| formula | symmetry | method | electronic density of states at the Fermi level N(E_F) [per eV per atom] |
|---|---|---|---|
| Zr2Nb3Si4 | P2_1/c, no. 14 | r²SCAN | 0.32 |
| Na3PaU2Te6 | C2/m, no. 12 | r2SCAN+rVV10 | 0.27 |
| ErCu4Au | F-43m, no. 216 | r²SCAN | 0.54 |
| VFeSi | Amm2, no. 38 | r²SCAN | 0.66 |
| Mn2Al | Cmcm, no. 63 | r²SCAN | 0.68 |
| Ca2NiSi3 | Fmmm, no. 69 | r²SCAN | 0.37 |
| Pd4AuZn3 | P4/mmm, no. 123 | r²SCAN | 0.25 |
| Sc2Ir5GaSi2 | P4/mbm, no. 127 | r²SCAN | 0.28 |
| V2FeNiIr2Al2 | P-4m2 | r²SCAN | 0.68 |
| Ca3Mg7Au4 | C2/m, no. 12 | r²SCAN | 0.45 |
| NbPd2Pt4 | C2/m, no. 12 | r²SCAN | 0.77 |
| ZrVRu | Imma | r²SCAN | 0.76 |